Crystal & Space group & System & Theory & Remark & Result \\
\hline
HfO2 & Pca21 & W on Hf's site, charge -1, spin 3/2, about C1 symmetry, nucleus: O with 2 Hf at 2.01 to 2.11 Å and 1 W at 2.07 Å, 2.07 Å from the atom with the most spin & r²SCAN on HSE06 geometries & the electron may be partly the host's own; the sign means little, as η is near 1 & ¹⁷O quadrupole coupling constant -2.31 MHz \\
ordered Hf$_{0.5}$Zr$_{0.5}$O$_2$ & #7 & complex of Si on the Hf site and La on the Zr site, polar orthorhombic phase, Hf and Zr in alternate (001) planes, charge 0, spin 1/2, about C1 symmetry, nucleus: O with 2 Hf at 2.09 to 2.22 Å, 1 O at 2.19 Å and 1 Zr at 2.20 Å, 2.19 Å from the atom with the most spin & r²SCAN on HSE06 geometries & a lower, rearranged state exists & ¹⁷O quadrupole coupling constant -4.39 MHz; local spin population from Voronoi analysis 0.359 electrons \\
alpha-Al$_2$O$_3$ & - & complex of Si on the Al site and Cl on the O site, charge +1, spin 1/2, about C1 symmetry, nucleus: O with 1 Si at 1.72 Å and 3 Al at 1.89 to 2.15 Å, 1.72 Å from the atom with the most spin & PBEsol on HSE06 geometries & this charge is never the stable one; the sign means little, as η is near 1 & ¹⁷O quadrupole coupling constant -2.81 MHz \\